Computed values

According to r²SCAN+rVV10, a neutral vacant Ta site (Va_Ta) in PdTa2Te6 in C2/m, no. 12 (27-atom supercell) has a mean outward shift of the defect site's first shell of neighbours of -0.020 Å and a largest shift of a host atom of 0.508 Å. At the DFT (PBEsol) level, Ni7Sn8 in P2/m, no. 10 shows a density of states within about 0.4 eV of the Fermi level of 0.418 states/eV per atom. At the r²SCAN+D3(BJ) level, cubic calcium metagermanate perovskite in Pm-3m, no. 221 shows a calculated band gap of 1.56 eV. At the r2SCAN meta-GGA level, a (110)-oriented surface of MgCN2 (magnesium cyanamide) in I-42d, no. 122 (15.8 Å slab) (remark: doubtful: the cells may differ in a second way, such as a distortion that only some of them made, so their differences needn't come from the stated change) shows a calculated smallest direct gap of 4.635 eV. According to EV93, TiTaW2Co12 in Amm2 has a density of states within about 0.4 eV of the Fermi level of 0.926 states/eV per atom. At the HSE12s level, Sc2O(001) surface in I41/amd, no. 141 (12.0 Å slab) shows a density of states within about 0.2 eV of the Fermi level of 0.469 states/eV per atom. According to rVV10, a 2D slab of Hf2VSe3Te3 in Cm, no. 8 (number of layers: 2) has a density of states within about 0.2 eV of the Fermi level of 0.476 states/eV per atom, a spin polarisation near the Fermi level of 69.49 % and a largest spin moment on one atom of 1.491 μB. According to r2SCAN meta-GGA, Sc3CoIn3Ge2 in P-62m, no. 189 has a volume of 19.2 Å³ per atom.